{"compound": "5-layer MoSe2 with stacking order AbA-CaC-AbA-BcB-CaC", "system": "sites lettered from the bottom, anions in capitals", "method": "r²SCAN+rVV10", "remark": "not checked against measurements", "valence band maximum relative to the vacuum above (at Γ) [eV]": -5.302, "share of the valence band maximum on layer 1 from the bottom [%]": 1, "share of the valence band maximum on layer 2 from the bottom [%]": 8, "share of the valence band maximum on layer 3 from the bottom [%]": 28, "share of the valence band maximum on layer 4 from the bottom [%]": 46, "share of the valence band maximum on layer 5 from the bottom [%]": 17}
{"compound": "bilayer of GaSe-type GaInSe2 (Se-In-Ga-Se from the bottom) on ZrSe2 in AbC BaaB stacking", "system": "sites lettered from the bottom, anions in capitals, strained to a common lattice", "method": "HSE06 on r²SCAN+rVV10 geometries", "remark": "not checked against measurements", "valence band maximum relative to the vacuum above (at Γ) [eV]": -6.031, "share of the valence band maximum on layer 1 from the bottom [%]": 97, "share of the valence band maximum on layer 2 from the bottom [%]": 3, "conduction band minimum relative to the vacuum above (at M) [eV]": -4.715, "share of the conduction band minimum on layer 1 from the bottom [%]": 99, "share of the conduction band minimum on layer 2 from the bottom [%]": 1}
{"compound": "bilayer of GaSe-type Ga2SSe (S-Ga-Ga-Se from the bottom) on SnS2 in AbC BaaB stacking", "system": "sites lettered from the bottom, anions in capitals, strained to a common lattice", "method": "r²SCAN+rVV10", "remark": "not checked against measurements", "valence band maximum relative to the vacuum above (at 0.24 of the way from Γ to K) [eV]": -6.088, "share of the valence band maximum on layer 1 from the bottom [%]": 7, "share of the valence band maximum on layer 2 from the bottom [%]": 93, "conduction band minimum relative to the vacuum above (at M) [eV]": -4.988, "share of the conduction band minimum on layer 1 from the bottom [%]": 99, "share of the conduction band minimum on layer 2 from the bottom [%]": 1}
{"compound": "a 5-layer stack of H-MoTe2 in AbA CaC BcB CaC AbA stacking", "system": "sites lettered from the bottom, anions in capitals", "method": "optB86b-vdW", "remark": "not checked against measurements", "valence band maximum relative to the vacuum above [eV]": -5.022, "conduction band minimum relative to the vacuum above [eV]": -4.186}